Computed values

Gd-substituted wurtzite Al0.75Sc0.25N (2.08% cation-site substitution), stress-free, one quasi-random Al35Sc12GdN48 cell; r2SCAN+rVV10; static permittivity perpendicular to c (at fixed strain) 9.25; static permittivity along c (at fixed strain) 12.20
amorphous Al2O3 with 7.2 OH per nm² plus the O-MoOCl3* groups left by O-H* + MoOCl4 → O-MoOCl3* + HCl, reaction MoOCl3* + H2 → MoHOCl2* + HCl, 1.11 nm² cell, gas at 10 Pa; transition-state theory on r2SCAN+rVV10 (remark: not checked against measurements; one patch of a glass that a learned potential made; the slab has a lower form); Arrhenius activation energy of the reaction from the adsorbed state (250 °C) 1.04 eV; log10 of the prefactor of the reaction from the adsorbed state in s⁻¹ (250 °C) 11.1; log10 of the rate constant of the reaction from the adsorbed state in s⁻¹ (250 °C) 1.1; log10 of the reverse rate constant in s⁻¹ (250 °C) 9.7; Arrhenius activation energy of desorption of the gaseous product (250 °C) 0.34 eV; log10 of the prefactor of desorption of the gaseous product in s⁻¹ (250 °C) 15.4
reaction Al(CH3)* → Al* + CH3* on Al-terminated Al3Ti(110); RPBE//rev-vdW-DF2 (remark: this method puts whole depositions too far uphill); reaction energy (each species adsorbed separately) 0.55 eV
amorphous InZnO_x (In/Zn = 1/3), Zn atom (bonded to 5 O at 2.00 to 2.16 Å), defect-free, quenched sample 2; r2SCAN with semicore states (remark: such values missed their lab check; a learned potential made the glass); quadrupole coupling C_Q of ⁶⁷Zn 19.3 MHz
ZrCl4 on fluorinated β-Ga2O3(010) (2.9 terminal F and 8.7 bridging F per nm²), coverage 0.73 per nm², intact; HSE06-D3//r2SCAN+rVV10 (remark: not checked against measurements; the surface is metastable, as it has a lower form; a bond of the surface opens); adsorption energy (negative if bound) -2.19 eV
hydrogen loss from adsorbed CH2CH (CH2CH* → CH2C* + H*) on the Mo/Si-terminated (110) slab of tetragonal MoSi2; harmonic transition-state theory on RPBE//rev-vdW-DF2; log10 of the forward rate constant in s⁻¹ (200 °C) 7.0; log10 of the forward rate constant in s⁻¹ (300 °C) 8.1; log10 of the forward rate constant in s⁻¹ (400 °C) 8.9; log10 of the backward rate constant in s⁻¹ (300 °C, per site at unit coverages) 4.8
F occupying the oxygen site in amorphous 4:1:1 In-Ga-Zn oxide, at an O site originally bonded to Ga at 1.98 Å, In at 2.11 Å, In at 2.23 Å, In at 2.43 Å; HSE06 (relaxed in HSE06) (remark: a learned potential made the glass; not checked against measurements; one site in one model; includes a lasting rearrangement of the glass); transition level below conduction band (+1/-1) -0.85 eV
aqueous Si(OH)3-NHCH3 + HF + H3O⁺ reaction (Si–N cleavage, SiCN cluster model), 3 further explicit waters, etchant at 1 mol/L, its parts already together, associative path; LC-ωPBE-D3(BJ)/SMD//B3LYP-D4 (remark: this method missed its lab check; the change with temperature is unreliable; ωB97M-V's Si-N barriers are far below those from measured etch rates); log10 of the Eyring rate per bond in s⁻¹ (80 °C, 1 mol/L of preassociated etchant) 6.3
the reaction Al(N(CH3)2)2* → Al(N(CH3)2)* + N(CH3)2* on Al-terminated θ-CuAl2(001) precovered with 13.7 O per nm², 1.46 nm² cell; optB88-vdW//rev-vdW-DF2 (remark: the same calculation in rev-vdW-DF2 missed its lab check on clean surfaces' barriers; the layer has a lower arrangement that the search missed; the saddle has no imaginary mode on a rigid slab; the surface itself rearranges; the layer rearranges into a lower form than its reference; may include a further rebuilding of the surface); energy of the transition state less that on the clean surface, both relative to the gas -1.65 eV
Si-Ge bond breaking by H2O in the water-solvated Si(GeH3)3-GeH3 cluster model of SiGe, 3 further explicit waters, in pure water, direct path with no adduct; PBE0-D3(BJ)/SMD//B3LYP-D4 (remark: this method missed its lab check); Gibbs energy of the reactant complex relative to the separated reactants (25 °C) 19.0 kJ/mol; Gibbs energy of the intermediate relative to the separated reactants (with the bond broken and a new group on the center, 25 °C) 111.0 kJ/mol; Gibbs energy of the second transition state relative to the separated reactants (2 H transfers, 25 °C) 108.7 kJ/mol; Gibbs energy of the product complex relative to the separated reactants (25 °C) 2.3 kJ/mol
Ru(0001) surface carrying 1.3 adsorbed oxygen atoms per nm², with no termination before adsorption, 0.76 nm² cell; r2SCAN+rVV10 (remark: from a provisional projection); mean ICOHP of the intact back bonds to Ru before the modification (surface Ru bonded to 1 O of the added atoms) -1.57 eV; mean ICOHP of the intact back bonds to Ru after the modification (surface Ru bonded to 1 O of the added atoms) -1.38 eV
amorphous Ga-Zn oxide (Ga:Zn = 2:1), Ga atom (bonded to 4 O; 2.69 Å from the defect) at an O vacancy holding two H (charge +2; as one H on metal and a hydroxyl; the missing O was bonded to 3 Ga; nearest metals Ga at 1.6 Å, Ga at 2.0 Å, Ga at 2.7 Å, Ga at 3.4 Å and Ga at 3.4 Å); HSE06 on r2SCAN geometries (remark: such values missed their lab check; a learned potential made the glass; includes a lasting rearrangement of the glass); quadrupole coupling C_Q of ⁷¹Ga -9.6 MHz
Sb on In's site beside a vacancy of Se in free-standing monolayer InSe; rev-vdW-DF2 (remark: not checked against measurements); formation energy when neutral (from solid Sb, solid In and solid Se) 2.87 eV
fifth intermediate in the aqueous cleavage of the Si-N bond of Si(NH2)3-N(SiH3)2 (a cluster model of silicon nitride) by H2SO4, 3 further explicit waters, etchant at 1 mol/L, its parts already together, associative path; at this point: adduct; ωB97M-V/SMD//B3LYP-D4; Si-N Wiberg bond order (bond to the leaving group) 0.42; intrinsic atomic orbital charge on the central Si 1.70 e; intrinsic atomic orbital charge on the leaving N -1.07 e
monoclinic HfO2 in P21/c, S on O's site, threefold O site, neutral, S relaxed off the site, 1e20 defects/cm³, averaged over directions; PBEsol (partly with r2SCAN force constants) + T-matrix and Boltzmann transport (remark: the same calculation in r2SCAN missed its lab check; the host's anharmonic force constants fit less well than usual); reduction of the lattice thermal conductivity at 300 K 15 %; added thermal resistivity at 300 K 13 m K/kW
hexagonal Hf in P63/mmc, #194, point defect Al_{Hf}; DFT-r2SCAN; magnetic moment of Al 0.0 μB; relaxation volume -7.0 Å³; shortest Al-Hf distance 3.08 Å